Calculated properties

Task: estimate the r²SCAN result for an O atom (bonded to 2 In and 1 Ga; 3.53 Å from the defect) at an O vacancy (charge 0; the missing O was bonded to 2 Ga and 1 Zn; nearest metals Ga at 1.0 Å, Ga at 2.0 Å, Zn at 2.4 Å, Zn at 3.1 Å and Zn at 3.6 Å) in a-In–Ga–Zn–O with cation ratio In:Ga:Zn = 1:3:6 (remark: not checked against measurements; a learned potential made the glass; with the core hole its sign may differ).
Answer: initial-state oxygen 1s core-electron binding energy minus its mean value in the film without defects -0.50 eV and O 1s BE shift (initial state only, same atom, defective minus pristine) 0.03 eV

Q: What does r²SCAN give for an O atom (bonded to 1 In and 3 Zn; 3.26 Å from the defect) at interstitial H (charge -1; as H on metal; nearest metals Zn at 1.7 Å, In at 2.0 Å, Zn at 2.7 Å, In at 2.8 Å and Zn at 2.9 Å) in a-InZnO (In:Zn = 1:2) (remark: not checked against measurements; a learned potential made the glass; usually not the lowest form at this charge; includes a lasting rearrangement of the glass; without the cell's charged background, about 0.2 eV higher per unit of positive charge; with the core hole its sign may differ)?
A: The initial-state oxygen 1s core-electron binding energy minus its mean value in the film without defects is 0.12 eV and the O 1s BE shift (initial state only, same atom, defective minus pristine) is 0.18 eV.

Task: estimate the r²SCAN result for an O atom (bonded to 2 In, 1 Ga and 1 Zn; 2.47 Å from the defect) at an O vacancy with one H 3.0 Å away (charge -1; as H on metal; the missing O was bonded to 1 Ga and 2 Zn; the metals nearest to the vacant site are Ga at 1.6 Å, Zn at 1.7 Å, Zn at 2.0 Å, Zn at 3.0 Å and Zn at 3.2 Å) in a-In–Ga–Zn–O with cation ratio In:Ga:Zn = 5:1:3 (remark: not checked against measurements; a learned potential made the glass; it may ionize in a larger cell; metals trap two of the electrons, and in HSE06 such forms are almost never as stable as charge +1; without the cell's charged background, about 0.2 eV higher per unit of positive charge; with the core hole its sign may differ).
Answer: initial-state oxygen 1s core-electron binding energy minus its mean value in the film without defects 0.06 eV and O 1s BE shift (initial state only, same atom, defective minus pristine) -0.03 eV

Task: estimate the r²SCAN result for an O atom (bonded to 2 In and 2 Ga; 3.33 Å from the defect) at an O vacancy (charge +2; the missing O was bonded to 1 In, 2 Ga and 1 Zn; nearest metals In at 2.3 Å, Zn at 2.4 Å, Ga at 2.6 Å, Ga at 2.7 Å and Ga at 3.1 Å) in a-In–Ga–Zn–O with cation ratio In:Ga:Zn = 3:2:1 (remark: not checked against measurements; a learned potential made the glass; without the cell's charged background, about 0.2 eV higher per unit of positive charge; with the core hole its sign may differ).
Answer: initial-state oxygen 1s core-electron binding energy minus its mean value in the film without defects 0.38 eV and O 1s BE shift (initial state only, same atom, defective minus pristine) -0.08 eV

Task: estimate the r²SCAN result for an O atom (bonded to 1 In and 2 Ga; 2.91 Å from the defect) at an O vacancy holding one H (charge +1; as H on metal; the missing O was bonded to 2 In and 2 Ga; nearest metals Ga at 1.6 Å, In at 2.2 Å, In at 2.3 Å, Ga at 2.6 Å and Ga at 3.6 Å) in amorphous In-Ga oxide (In:Ga = 1:1) (remark: not checked against measurements; a learned potential made the glass; without the cell's charged background, about 0.2 eV higher per unit of positive charge; with the core hole its sign may differ).
Answer: initial-state oxygen 1s core-electron binding energy minus its mean value in the film without defects 0.41 eV and O 1s BE shift (initial state only, same atom, defective minus pristine) -0.14 eV

Task: estimate the r²SCAN result for an O atom (bonded to 1 In and 2 Ga; 3.69 Å from the defect) at interstitial H (charge -1; as a hydroxyl; nearest metals Ga at 2.4 Å, Ga at 2.5 Å, Ga at 2.7 Å, Ga at 2.8 Å and In at 3.2 Å) in a-InGaO (In:Ga = 1:2) (remark: not checked against measurements; a learned potential made the glass; it may ionize in a larger cell; metals trap two of the electrons, and in HSE06 such forms are almost never as stable as charge +1; without the cell's charged background, about 0.2 eV higher per unit of positive charge; with the core hole its sign may differ).
Answer: initial-state oxygen 1s core-electron binding energy minus its mean value in the film without defects 0.04 eV and O 1s BE shift (initial state only, same atom, defective minus pristine) -0.23 eV

Task: estimate the r²SCAN result for an O atom (bonded to 3 In and 1 Zn; to 2 In and 1 Zn without the defect; 3.45 Å from the defect) at an O vacancy (charge +2; the missing O was bonded to 4 In; nearest metals In at 2.4 Å, In at 2.4 Å, In at 2.6 Å, In at 2.7 Å and In at 3.6 Å) in a-InZnO (In:Zn = 5:1) (remark: not checked against measurements; a learned potential made the glass; without the cell's charged background, about 0.2 eV higher per unit of positive charge; with the core hole its sign may differ).
Answer: initial-state oxygen 1s core-electron binding energy minus its mean value in the film without defects 0.07 eV and O 1s BE shift (initial state only, same atom, defective minus pristine) -0.19 eV

Task: estimate the r²SCAN result for an O atom (bonded to 3 In and 1 Zn; 2.97 Å from the defect) at an O vacancy holding one H (charge +1; as H on metal; the missing O was bonded to 3 In; nearest metals In at 1.9 Å, In at 2.3 Å, In at 2.6 Å, Zn at 3.3 Å and Zn at 3.3 Å) in a-InZnO (In:Zn = 1:1) (remark: not checked against measurements; a learned potential made the glass; includes a lasting rearrangement of the glass; without the cell's charged background, about 0.2 eV higher per unit of positive charge; with the core hole its sign may differ).
Answer: initial-state oxygen 1s core-electron binding energy minus its mean value in the film without defects -0.01 eV and O 1s BE shift (initial state only, same atom, defective minus pristine) -0.09 eV

Q: What does r²SCAN give for an O atom (bonded to 2 In and 2 Ga; 3.93 Å from the defect) at an O vacancy holding one H (charge +1; as H on metal; the missing O was bonded to 3 In and 1 Ga; nearest metals Ga at 2.0 Å, In at 2.1 Å, In at 2.2 Å, In at 2.4 Å and In at 3.6 Å) in a-InGaO (In:Ga = 3:1) (remark: not checked against measurements; a learned potential made the glass; without the cell's charged background, about 0.2 eV higher per unit of positive charge; with the core hole its sign may differ)?
A: The initial-state oxygen 1s core-electron binding energy minus its mean value in the film without defects is -0.23 eV and the O 1s BE shift (initial state only, same atom, defective minus pristine) is 0.14 eV.

Task: estimate the r²SCAN result for an O atom (bonded to 2 In and 2 Zn; to 3 In and 1 Zn without the defect; 3.87 Å from the defect) at an O vacancy (charge +2; the missing O was bonded to 1 In and 3 Zn; nearest metals Zn at 1.9 Å, Zn at 2.1 Å, In at 2.5 Å, Zn at 2.6 Å and Zn at 3.1 Å) in a-In–Ga–Zn–O with cation ratio In:Ga:Zn = 2:1:3 (remark: not checked against measurements; a learned potential made the glass; without the cell's charged background, about 0.2 eV higher per unit of positive charge; with the core hole its sign may differ).
Answer: initial-state oxygen 1s core-electron binding energy minus its mean value in the film without defects 0.01 eV and O 1s BE shift (initial state only, same atom, defective minus pristine) 0.21 eV

Q: What does r²SCAN give for an O atom (bonded to 3 In; 3.71 Å from the defect) at an O vacancy with one H 4.2 Å away (charge -1; as H on metal; the missing O was bonded to 1 In and 2 Ga; the metals nearest to the vacant site are Zn at 1.7 Å, In at 1.8 Å, In at 2.3 Å, In at 2.4 Å and Ga at 3.5 Å) in a-In–Ga–Zn–O with cation ratio In:Ga:Zn = 4:1:1 (remark: not checked against measurements; a learned potential made the glass; metals trap two of the electrons, and in HSE06 such forms are almost never as stable as charge +1; without the cell's charged background, about 0.2 eV higher per unit of positive charge; with the core hole its sign may differ)?
A: The initial-state oxygen 1s core-electron binding energy minus its mean value in the film without defects is 0.04 eV and the O 1s BE shift (initial state only, same atom, defective minus pristine) is 0.10 eV.

Task: estimate the r²SCAN result for an O atom (neighbours In at 2.06 Å (which has 6 O), In at 2.07 Å (6 O), In at 2.08 Å (6 O); 3.86 Å from the defect) at an O vacancy holding one H (charge -1; as H on metal; the missing O was bonded to 1 In and 3 Zn; nearest metals Zn at 1.9 Å, Zn at 2.1 Å, Zn at 2.1 Å, In at 2.2 Å and Zn at 3.1 Å) in a-InZnO (In:Zn = 1:3) (remark: not checked against measurements; a learned potential made the glass; it may ionize in a larger cell; metals trap two of the electrons, and in HSE06 such forms are almost never as stable as charge +1; without the cell's charged background, about 0.2 eV higher per unit of positive charge; with the core hole its sign may differ).
Answer: initial-state oxygen 1s core-electron binding energy minus its mean value in the film without defects -0.62 eV and O 1s BE shift (initial state only, same atom, defective minus pristine) -0.64 eV

Task: estimate the r²SCAN result for an O atom (neighbours Ga at 1.85 Å (which has 4 O), Zn at 1.90 Å (3 O), In at 2.15 Å (5 O); 2.75 Å from the defect) at an O vacancy holding one H (charge +1; as H on metal; the missing O was bonded to 1 In, 1 Ga and 1 Zn; nearest metals Ga at 1.9 Å, Zn at 1.9 Å, In at 2.2 Å, Ga at 3.5 Å and Ga at 3.5 Å) in a-InGaZnO4 (cooling rate 3 K/ps) (remark: not checked against measurements; a learned potential made the glass; without the cell's charged background, about 0.2 eV higher per unit of positive charge; with the core hole its sign may differ).
Answer: initial-state oxygen 1s core-electron binding energy minus its mean value in the film without defects 0.33 eV and O 1s BE shift (initial state only, same atom, defective minus pristine) 0.42 eV

Q: What does r²SCAN give for an O atom (bonded to 2 Ga and 1 Zn; to 1 Ga and 2 Zn without the defect; 2.57 Å from the defect) at an O vacancy (charge +2; the missing O was bonded to 3 Ga; nearest metals Ga at 1.9 Å, Ga at 2.6 Å, Ga at 2.8 Å, Ga at 3.0 Å and Ga at 3.0 Å) in a-GaZnO (Ga:Zn = 5:1) (remark: not checked against measurements; a learned potential made the glass; includes a lasting rearrangement of the glass; without the cell's charged background, about 0.2 eV higher per unit of positive charge; with the core hole its sign may differ)?
A: The initial-state oxygen 1s core-electron binding energy minus its mean value in the film without defects is 0.18 eV and the O 1s BE shift (initial state only, same atom, defective minus pristine) is 0.76 eV.

Task: estimate the r²SCAN result for an O atom (bonded to 3 In and 1 Zn; 3.44 Å from the defect) at an O vacancy (charge 0; the missing O was bonded to 4 In; nearest metals In at 1.4 Å, In at 2.0 Å, In at 2.4 Å, In at 2.8 Å and Zn at 3.7 Å) in a-InZnO (In:Zn = 2:1) (remark: not checked against measurements; a learned potential made the glass; with the core hole its sign may differ).
Answer: initial-state oxygen 1s core-electron binding energy minus its mean value in the film without defects -0.16 eV and O 1s BE shift (initial state only, same atom, defective minus pristine) 0.01 eV

Task: estimate the r²SCAN result for an O atom (bonded to 3 Ga; 3.95 Å from the defect) at an O vacancy (charge +2; the missing O was bonded to 1 Ga and 2 Zn; nearest metals Ga at 2.2 Å, Zn at 2.4 Å, Zn at 2.6 Å, Ga at 3.2 Å and Ga at 3.5 Å) in amorphous In-Ga-Zn oxide (In:Ga:Zn = 1:4:1) (remark: not checked against measurements; a learned potential made the glass; includes a lasting rearrangement of the glass; without the cell's charged background, about 0.2 eV higher per unit of positive charge; with the core hole its sign may differ).
Answer: initial-state oxygen 1s core-electron binding energy minus its mean value in the film without defects 0.74 eV and O 1s BE shift (initial state only, same atom, defective minus pristine) -0.01 eV

Q: What does r²SCAN give for an O atom (bonded to 3 Ga; 3.92 Å from the defect) at interstitial H (charge -1; as a hydroxyl; nearest metals Ga at 2.5 Å, Ga at 2.6 Å, Ga at 2.8 Å, Ga at 3.0 Å and Ga at 3.2 Å) in a-InGaO (In:Ga = 1:5) (remark: not checked against measurements; a learned potential made the glass; metals trap two of the electrons, and in HSE06 such forms are almost never as stable as charge +1; includes a lasting rearrangement of the glass; without the cell's charged background, about 0.2 eV higher per unit of positive charge; with the core hole its sign may differ)?
A: The initial-state oxygen 1s core-electron binding energy minus its mean value in the film without defects is 0.07 eV and the O 1s BE shift (initial state only, same atom, defective minus pristine) is -0.34 eV.

Task: estimate the r²SCAN result for an O atom (bonded to 1 Ga and 2 Zn; 2.45 Å from the defect) at interstitial H (charge -1; as a hydroxyl; nearest metals Zn at 2.2 Å, Zn at 2.4 Å, Zn at 2.4 Å, Zn at 2.4 Å and Zn at 2.7 Å) in a-GaZnO (Ga:Zn = 1:2) (remark: not checked against measurements; a learned potential made the glass; metals trap two of the electrons, and in HSE06 such forms are almost never as stable as charge +1; includes a lasting rearrangement of the glass; without the cell's charged background, about 0.2 eV higher per unit of positive charge; with the core hole its sign may differ).
Answer: initial-state oxygen 1s core-electron binding energy minus its mean value in the film without defects -0.17 eV and O 1s BE shift (initial state only, same atom, defective minus pristine) 0.21 eV

Q: What does r²SCAN give for an O atom (bonded to 1 In and 2 Ga; 3.30 Å from the defect) at an O vacancy holding one H (charge +1; as H on metal; the missing O was bonded to 1 In and 2 Ga; nearest metals Ga at 1.7 Å, In at 2.7 Å, Ga at 2.9 Å, Ga at 3.0 Å and Zn at 3.1 Å) in a-In–Ga–Zn–O with cation ratio In:Ga:Zn = 1:2:1 (remark: not checked against measurements; a learned potential made the glass; without the cell's charged background, about 0.2 eV higher per unit of positive charge; with the core hole its sign may differ)?
A: The initial-state oxygen 1s core-electron binding energy minus its mean value in the film without defects is 0.10 eV and the O 1s BE shift (initial state only, same atom, defective minus pristine) is 0.19 eV.

Q: What does r²SCAN give for an O atom (bonded to 1 Ga and 3 Zn; 2.84 Å from the defect) at an O vacancy holding one H (charge -1; as H on metal; the missing O was bonded to 2 Ga and 1 Zn; nearest metals Ga at 1.7 Å, Ga at 2.0 Å, Zn at 2.2 Å, Ga at 3.6 Å and Ga at 3.6 Å) in amorphous Ga-Zn oxide (Ga:Zn = 1:1) (remark: not checked against measurements; a learned potential made the glass; metals trap two of the electrons; without the cell's charged background, about 0.2 eV higher per unit of positive charge; with the core hole its sign may differ)?
A: The initial-state oxygen 1s core-electron binding energy minus its mean value in the film without defects is 0.37 eV and the O 1s BE shift (initial state only, same atom, defective minus pristine) is -0.23 eV.

Task: estimate the r²SCAN result for an O atom (bonded to 3 In; 2.91 Å from the defect) at an O vacancy (charge +2; the missing O was bonded to 4 In; nearest metals In at 2.1 Å, In at 2.2 Å, In at 2.5 Å, In at 2.6 Å and Zn at 3.4 Å) in amorphous In-Ga-Zn oxide (In:Ga:Zn = 10:1:1) (remark: not checked against measurements; a learned potential made the glass; without the cell's charged background, about 0.2 eV higher per unit of positive charge; with the core hole its sign may differ).
Answer: initial-state oxygen 1s core-electron binding energy minus its mean value in the film without defects 0.07 eV and O 1s BE shift (initial state only, same atom, defective minus pristine) 0.21 eV

Task: estimate the r²SCAN result for an O atom (bonded to 4 In; 3.74 Å from the defect) at interstitial H (charge -1; as H on metal; nearest metals In at 1.8 Å, Zn at 1.9 Å, Ga at 2.3 Å, In at 2.6 Å and In at 3.5 Å) in a-In–Ga–Zn–O with cation ratio In:Ga:Zn = 2:3:1 (remark: not checked against measurements; a learned potential made the glass; usually not the lowest form at this charge; includes a lasting rearrangement of the glass; without the cell's charged background, about 0.2 eV higher per unit of positive charge; with the core hole its sign may differ).
Answer: initial-state oxygen 1s core-electron binding energy minus its mean value in the film without defects 0.11 eV and O 1s BE shift (initial state only, same atom, defective minus pristine) -0.11 eV

Q: What does r²SCAN give for an O atom (bonded to 3 Ga; 2.84 Å from the defect) at an O vacancy holding one H (charge -1; as H on metal; the missing O was bonded to 3 Ga; nearest metals Ga at 1.6 Å, Ga at 1.9 Å, Ga at 2.1 Å, Ga at 3.2 Å and Ga at 3.4 Å) in amorphous Ga2O3 (remark: not checked against measurements; a learned potential made the glass; metals trap two of the electrons; without the cell's charged background, about 0.2 eV higher per unit of positive charge; with the core hole its sign may differ)?
A: The initial-state oxygen 1s core-electron binding energy minus its mean value in the film without defects is 0.23 eV and the O 1s BE shift (initial state only, same atom, defective minus pristine) is 0.03 eV.

Task: estimate the r²SCAN result for an O atom (bonded to 3 In, 1 Ga and 1 Zn; 3.43 Å from the defect) at an O vacancy holding one H (charge -1; as H on metal; the missing O was bonded to 4 In; nearest metals In at 2.1 Å, In at 2.1 Å, In at 2.5 Å, In at 2.6 Å and In at 2.8 Å) in a-In–Ga–Zn–O with cation ratio In:Ga:Zn = 3:1:1 (remark: not checked against measurements; a learned potential made the glass; it may ionize in a larger cell; metals trap two of the electrons, and in HSE06 such forms are almost never as stable as charge +1; without the cell's charged background, about 0.2 eV higher per unit of positive charge; with the core hole its sign may differ).
Answer: initial-state oxygen 1s core-electron binding energy minus its mean value in the film without defects 0.01 eV and O 1s BE shift (initial state only, same atom, defective minus pristine) -0.08 eV